First-principles data

According to HSE06 hybrid DFT, a neutral H interstitial in PtPd3In4 (space group R-3m) (32-atom cell, from the pure elements) (remark: doubtful: it includes the strain energy of another functional's geometry) has a formation energy of 0.80 eV.

According to HSE06 hybrid DFT, a neutral Zn self-interstitial in La-Zn compound La5Zn3 (space group P4/mmm) (zinc-rich, 32 atoms/cell) (remark: doubtful: it includes the strain energy of another functional's geometry) has a formation energy of 0.91 eV.

According to DFT (PBEsol), a neutral Bi-site vacancy in BiAgOSe (space group P4/nmm) (vs. pure elements, 32 atoms/cell) has a formation energy of 3.09 eV.

At the SOGGA level, a neutral Co-site vacancy (site 2 of 3) in Co-Ni-Al compound Co3Ni4Al7 (space group Pm) (vs. pure elements, 28 atoms/cell) (remark: doubtful: it includes the strain energy of another functional's geometry) shows a formation energy of 1.21 eV.

According to PET-OMat-S (machine-learned potential), a neutral Ti-on-Ta antisite in Ti-Ta-Mo compound Ti6Ta2Mo (space group P-3) (vs. pure elements, 27 atoms/cell) has a formation energy of -0.06 eV.

At the PET-OMAD-S (machine-learned potential) level, a neutral Mg-on-Ge antisite (4-fold site) in Sr2Mg4InGe3 (space group P-4m2) (30-atom cell, from the pure elements) shows a formation energy of 0.63 eV.

According to SCAN+rVV10, a neutral K-site vacancy in potassium lanthanum oxide (KLaO2) (space group P6_3/mmc) (vs. pure elements, 32 atoms/cell) (remark: doubtful: it includes the strain energy of another functional's geometry) has a formation energy of 3.87 eV.

According to r2SCAN+rVV10, the neutral Li interstitial in beta-iron(II) sulfate (vs. pure elements, 48 atoms/cell) (remark: doubtful: it includes the strain energy of another functional's geometry) has a formation energy of -0.83 eV.

At the r2SCAN meta-GGA level, a neutral Pt-on-W antisite in Nb6WPt (space group I4/mmm) (32-atom cell, from the pure elements) shows a formation energy of -1.26 eV.

According to optB86b-vdW, a neutral Ge vacancy in Zr3Ge2SiN8 (space group Imm2) (28-atom cell, from the pure elements) (remark: doubtful: it includes the strain energy of another functional's geometry) has a formation energy of 3.16 eV.

According to r2SCAN+D3(BJ)-ATM, a neutral Zn-on-Rh antisite in Rh4CuZnGa2 (space group P4/mmm) (32-atom cell, from the pure elements) has a formation energy of 0.45 eV.

At the r2SCAN+rVV10 level, a neutral Nb-on-Al antisite (next to 4 Al, 2 Nb and 6 Ti) in Ti-Nb-Co-Al compound Ti2NbCo2Al3 (space group Pmm2) (vs. pure elements, 32 atoms/cell) (remark: doubtful: it includes the strain energy of another functional's geometry) shows a formation energy of 0.64 eV.

According to r2SCAN+rVV10, a neutral Sb-site vacancy in indium nickel antimonide (InNiSb) (space group F-43m) (vs. pure elements, 24 atoms/cell) (remark: doubtful) has a formation energy of 1.58 eV.

At the DFT (PBEsol) level, a neutral H vacancy in KHBr2 (space group P63/mmc) (32-atom cell, from the pure elements) shows a formation energy of 1.30 eV.

According to r2SCAN+SOC, a neutral N-site vacancy (next to 2 Ta and 2 Zr) in zirconium tantalum nitride (ZrTa2N4) (space group Cmcm) (vs. pure elements, 42 atoms/cell) (remark: doubtful: it includes the strain energy of another functional's geometry) has a formation energy of 3.11 eV.

At the r2SCAN meta-GGA level, a neutral Se-on-Te antisite in Ta4CuTe4Se4 (space group F-43m) (52-atom cell, from the pure elements) shows a formation energy of -0.43 eV.